First-principles data

Formula & System & Method & Remark & Result \\
\hline
InGaZnO$_{4}$ quenched into the amorphous state at 3 K ps⁻¹ & Ga atom (neighbours O at 1.84, 1.84, 1.86 and 1.87 Å; nearest metal Zn at 3.17 Å), quenched sample no. 3, free of defects & r²SCAN & not checked against measurements; a learned potential made the glass & initial-state ΔBE(Ga 1s) vs. the Ga mean in the defect-free film -0.26 eV \\
a-In-Ga-O (cation ratio In:Ga = 1:1) & Ga atom (bonded to 4 O; to 5 O without the defect; 3.62 Å from the defect) at an O vacancy holding two H (charge +2; as one H on metal and a hydroxyl; the missing O was bonded to 1 In and 2 Ga; nearest metals Ga at 1.8 Å, Ga at 1.9 Å, In at 2.4 Å, Ga at 3.4 Å and In at 3.8 Å) & r²SCAN & not checked against measurements; a learned potential made the glass; without the cell's charged background, about 0.2 eV higher per unit of positive charge; with the core hole its sign may differ & initial-state ΔBE(Ga 1s) vs. the Ga mean in the defect-free film 0.22 eV; Ga 1s BE shift (initial state only, same atom, defective minus pristine) 0.40 eV \\
non-crystalline In–Ga–Zn oxide with [In]:[Ga]:[Zn] = 2:3:1 & Ga atom (neighbours O at 1.81, 1.82, 1.86 and 2.00 Å; nearest metal Ga at 3.14 Å; 2.42 Å from the defect) at interstitial H (charge +1; as a hydroxyl; nearest metals Ga at 2.4 Å, Zn at 2.8 Å, In at 2.8 Å, In at 3.4 Å and In at 3.5 Å) & r²SCAN & not checked against measurements; a learned potential made the glass; without the cell's charged background, about 0.2 eV higher per unit of positive charge; with the core hole its sign may differ & initial-state ΔBE(Ga 1s) vs. the Ga mean in the defect-free film 0.44 eV; Ga 1s BE shift (initial state only, same atom, defective minus pristine) 0.61 eV \\
amorphous Ga-Zn oxide (Ga:Zn = 1:5) & Ga atom (bonded to 4 O; 3.25 Å from the defect) at interstitial H (charge -1; as a hydroxyl; nearest metals Zn at 2.4 Å, Zn at 2.4 Å, Zn at 2.4 Å, Ga at 2.9 Å and Zn at 2.9 Å) & r²SCAN & not checked against measurements; a learned potential made the glass; metals trap two of the electrons, and in HSE06 such forms are almost never as stable as charge +1; without the cell's charged background, about 0.2 eV higher per unit of positive charge; with the core hole its sign may differ & initial-state ΔBE(Ga 1s) vs. the Ga mean in the defect-free film 0.11 eV; Ga 1s BE shift (initial state only, same atom, defective minus pristine) 0.08 eV \\
amorphous Ga-Zn oxide (Ga:Zn = 5:1) & Ga atom (bonded to 5 O; 3.08 Å from the defect) at interstitial H (charge -1; as a hydroxyl; nearest metals Ga at 2.3 Å, Zn at 2.8 Å, Ga at 3.0 Å, Ga at 3.1 Å and Ga at 3.1 Å) & r²SCAN & not checked against measurements; a learned potential made the glass; metals trap two of the electrons, and in HSE06 such forms are almost never as stable as charge +1; without the cell's charged background, about 0.2 eV higher per unit of positive charge; with the core hole its sign may differ & initial-state ΔBE(Ga 1s) vs. the Ga mean in the defect-free film -0.08 eV; Ga 1s BE shift (initial state only, same atom, defective minus pristine) -0.27 eV \\
amorphous In-Ga-Zn oxide (In:Ga:Zn = 1:3:2) & Ga atom (bonded to 4 O; 3.25 Å from the defect) at an O vacancy (charge +2; the missing O was bonded to 2 In and 1 Ga; nearest metals Ga at 2.0 Å, Ga at 2.4 Å, In at 2.4 Å, In at 3.0 Å and Ga at 3.0 Å) & r²SCAN & not checked against measurements; a learned potential made the glass; includes a lasting rearrangement of the glass; without the cell's charged background, about 0.2 eV higher per unit of positive charge; with the core hole its sign may differ & initial-state ΔBE(Ga 1s) vs. the Ga mean in the defect-free film 0.18 eV; Ga 1s BE shift (initial state only, same atom, defective minus pristine) 0.19 eV \\
non-crystalline In–Ga–Zn oxide with [In]:[Ga]:[Zn] = 5:1:3 & Ga atom (bonded to 4 O; 3.53 Å from the defect) at an O vacancy (charge 0; the missing O was bonded to 2 In, 1 Ga and 1 Zn; nearest metals Ga at 1.7 Å, Zn at 1.7 Å, In at 2.5 Å, In at 3.0 Å and Ga at 3.5 Å) & r²SCAN & not checked against measurements; a learned potential made the glass; with the core hole its sign may differ & initial-state ΔBE(Ga 1s) vs. the Ga mean in the defect-free film -0.04 eV; Ga 1s BE shift (initial state only, same atom, defective minus pristine) -0.04 eV \\
non-crystalline In–Ga–Zn oxide with [In]:[Ga]:[Zn] = 4:2:3 & Ga atom (bonded to 4 O; 2.66 Å from the defect) at interstitial H (charge -1; as a hydroxyl; nearest metals Zn at 2.7 Å, Ga at 2.7 Å, Zn at 2.7 Å, In at 2.8 Å and In at 3.0 Å) & r²SCAN & not checked against measurements; a learned potential made the glass; metals trap two of the electrons, and in HSE06 such forms are almost never as stable as charge +1; includes a lasting rearrangement of the glass; without the cell's charged background, about 0.2 eV higher per unit of positive charge; with the core hole its sign may differ & initial-state ΔBE(Ga 1s) vs. the Ga mean in the defect-free film 0.25 eV; Ga 1s BE shift (initial state only, same atom, defective minus pristine) 0.15 eV \\
non-crystalline In–Ga–Zn oxide with [In]:[Ga]:[Zn] = 2:2:1 & Ga atom (bonded to 4 O; 2.99 Å from the defect) at interstitial H (charge -1; as a hydroxyl; nearest metals Zn at 2.5 Å, Ga at 2.5 Å, In at 2.7 Å, Ga at 2.8 Å and Ga at 2.8 Å) & r²SCAN & not checked against measurements; a learned potential made the glass; metals trap two of the electrons, and in HSE06 such forms are almost never as stable as charge +1; without the cell's charged background, about 0.2 eV higher per unit of positive charge; with the core hole its sign may differ & initial-state ΔBE(Ga 1s) vs. the Ga mean in the defect-free film -0.35 eV; Ga 1s BE shift (initial state only, same atom, defective minus pristine) 0.03 eV \\
non-crystalline In–Ga–Zn oxide with [In]:[Ga]:[Zn] = 1:2:1 & Ga atom (bonded to 5 O; 3.79 Å from the defect) at an O vacancy (charge 0; the missing O was bonded to 1 In, 2 Ga and 1 Zn; nearest metals In at 1.4 Å, Ga at 1.8 Å, Zn at 2.5 Å, Ga at 2.5 Å and Ga at 3.5 Å) & r²SCAN & not checked against measurements; a learned potential made the glass; with the core hole its sign may differ & initial-state ΔBE(Ga 1s) vs. the Ga mean in the defect-free film 0.02 eV; Ga 1s BE shift (initial state only, same atom, defective minus pristine) 0.05 eV \\
non-crystalline In–Ga–Zn oxide with [In]:[Ga]:[Zn] = 2:1:1 & Ga atom (bonded to 4 O; 3.99 Å from the defect) at an O vacancy holding one H (charge +1; as H on metal; the missing O was bonded to 2 In and 1 Ga; nearest metals In at 2.1 Å, In at 2.1 Å, Ga at 2.8 Å, Zn at 3.7 Å and Ga at 3.9 Å) & r²SCAN & not checked against measurements; a learned potential made the glass; includes a lasting rearrangement of the glass; without the cell's charged background, about 0.2 eV higher per unit of positive charge; with the core hole its sign may differ & initial-state ΔBE(Ga 1s) vs. the Ga mean in the defect-free film 0.13 eV; Ga 1s BE shift (initial state only, same atom, defective minus pristine) 0.00 eV \\
a-In-Ga-O (cation ratio In:Ga = 1:5) & Ga atom (neighbours O at 1.84, 1.89, 1.96, 2.00 and 2.03 Å; nearest metal Ga at 3.07 Å; 2.43 Å from the defect) at interstitial H (charge +1; as a hydroxyl; nearest metals Ga at 2.3 Å, Ga at 2.4 Å, Ga at 2.5 Å, Ga at 2.8 Å and Ga at 3.4 Å) & r²SCAN & not checked against measurements; a learned potential made the glass; includes a lasting rearrangement of the glass; without the cell's charged background, about 0.2 eV higher per unit of positive charge; with the core hole its sign may differ & initial-state ΔBE(Ga 1s) vs. the Ga mean in the defect-free film 0.13 eV; Ga 1s BE shift (initial state only, same atom, defective minus pristine) 0.11 eV \\
amorphous Ga$_{2}$O$_{3}$ & Ga atom (bonded to 4 O; 3.50 Å from the defect) at an O vacancy holding one H (charge -1; as H on metal; the missing O was bonded to 3 Ga; nearest metals Ga at 1.6 Å, Ga at 1.9 Å, Ga at 2.4 Å, Ga at 3.2 Å and Ga at 3.5 Å) & r²SCAN & not checked against measurements; a learned potential made the glass; metals trap two of the electrons, and in HSE06 such forms are almost never as stable as charge +1; without the cell's charged background, about 0.2 eV higher per unit of positive charge; with the core hole its sign may differ & initial-state ΔBE(Ga 1s) vs. the Ga mean in the defect-free film -0.41 eV; Ga 1s BE shift (initial state only, same atom, defective minus pristine) -0.09 eV \\
non-crystalline In–Ga–Zn oxide with [In]:[Ga]:[Zn] = 5:1:6 & Ga atom (neighbours O at 1.83, 1.83, 1.85 and 1.91 Å; nearest metal Zn at 3.12 Å), quenched sample no. 1, free of defects & r²SCAN & not checked against measurements; a learned potential made the glass & initial-state ΔBE(Ga 1s) vs. the Ga mean in the defect-free film -0.17 eV \\
a-In-Ga-O (cation ratio In:Ga = 2:1) & Ga atom (bonded to 4 O; 3.14 Å from the defect) at an O vacancy (charge +2; the missing O was bonded to 1 In and 2 Ga; nearest metals Ga at 2.3 Å, Ga at 2.4 Å, In at 2.4 Å, Ga at 3.1 Å and Ga at 3.1 Å) & r²SCAN & not checked against measurements; a learned potential made the glass; the structure isn't a minimum in HSE06; includes a lasting rearrangement of the glass; without the cell's charged background, about 0.2 eV higher per unit of positive charge; with the core hole its sign may differ & initial-state ΔBE(Ga 1s) vs. the Ga mean in the defect-free film -0.25 eV; Ga 1s BE shift (initial state only, same atom, defective minus pristine) 0.07 eV \\
amorphous Ga-Zn oxide (Ga:Zn = 1:2) & Ga atom (bonded to 4 O; 3.88 Å from the defect) at an O vacancy (charge 0; the missing O was bonded to 1 Ga and 3 Zn; nearest metals Zn at 1.5 Å, Ga at 1.7 Å, Zn at 2.0 Å, Zn at 3.1 Å and Zn at 3.2 Å) & r²SCAN & not checked against measurements; a learned potential made the glass; with the core hole its sign may differ & initial-state ΔBE(Ga 1s) vs. the Ga mean in the defect-free film 0.29 eV; Ga 1s BE shift (initial state only, same atom, defective minus pristine) -0.12 eV \\
amorphous In-Ga oxide (In:Ga = 1:2) & Ga atom (bonded to 5 O; 3.78 Å from the defect) at an O vacancy (charge +2; the missing O was bonded to 2 In and 1 Ga; nearest metals Ga at 2.1 Å, In at 2.4 Å, In at 2.7 Å, Ga at 3.0 Å and Ga at 3.4 Å) & r²SCAN & not checked against measurements; a learned potential made the glass; without the cell's charged background, about 0.2 eV higher per unit of positive charge; with the core hole its sign may differ & initial-state ΔBE(Ga 1s) vs. the Ga mean in the defect-free film 0.27 eV; Ga 1s BE shift (initial state only, same atom, defective minus pristine) 0.10 eV \\
non-crystalline In–Ga–Zn oxide with [In]:[Ga]:[Zn] = 1:4:1 & Ga atom (bonded to 6 O; 3.44 Å from the defect) at interstitial H (charge +1; as a hydroxyl; nearest metals In at 2.4 Å, Ga at 2.5 Å, Ga at 2.6 Å, Ga at 2.8 Å and Ga at 3.0 Å) & r²SCAN & not checked against measurements; a learned potential made the glass; without the cell's charged background, about 0.2 eV higher per unit of positive charge; with the core hole its sign may differ & initial-state ΔBE(Ga 1s) vs. the Ga mean in the defect-free film -0.46 eV; Ga 1s BE shift (initial state only, same atom, defective minus pristine) 0.12 eV \\
non-crystalline In–Ga–Zn oxide with [In]:[Ga]:[Zn] = 1:3:6 & Ga atom (with a share of the trapped electrons; neighbours O at 1.86, 1.93 and 1.95 Å; nearest metal Ga at 2.50 Å; 1.68 Å from the defect) at an O vacancy (charge 0; the missing O was bonded to 2 Ga and 1 Zn; nearest metals Ga at 1.3 Å, Ga at 1.7 Å, Zn at 2.3 Å, Ga at 3.1 Å and Zn at 3.1 Å) & r²SCAN & not checked against measurements; a learned potential made the glass; with the core hole its sign may differ & initial-state ΔBE(Ga 1s) vs. the Ga mean in the defect-free film 0.07 eV; Ga 1s BE shift (initial state only, same atom, defective minus pristine) 0.07 eV \\
non-crystalline In–Ga–Zn oxide with [In]:[Ga]:[Zn] = 2:1:2 & Ga atom (bonded to 4 O; 3.41 Å from the defect) at an O vacancy holding one H (charge +1; as H on metal; the missing O was bonded to 3 In and 1 Ga; nearest metals Ga at 1.9 Å, In at 2.2 Å, In at 2.4 Å, In at 2.5 Å and Ga at 3.4 Å) & r²SCAN & not checked against measurements; a learned potential made the glass; without the cell's charged background, about 0.2 eV higher per unit of positive charge; with the core hole its sign may differ & initial-state ΔBE(Ga 1s) vs. the Ga mean in the defect-free film 0.16 eV; Ga 1s BE shift (initial state only, same atom, defective minus pristine) 0.09 eV \\
a-In-Ga-O (cation ratio In:Ga = 3:1) & Ga atom (bonded to 5 O; 3.83 Å from the defect) at an O vacancy (charge 0; the missing O was bonded to 3 In and 1 Ga; nearest metals Ga at 1.6 Å, In at 1.9 Å, In at 2.4 Å, In at 2.5 Å and In at 3.7 Å) & r²SCAN & not checked against measurements; a learned potential made the glass; with the core hole its sign may differ & initial-state ΔBE(Ga 1s) vs. the Ga mean in the defect-free film 0.10 eV; Ga 1s BE shift (initial state only, same atom, defective minus pristine) 0.11 eV \\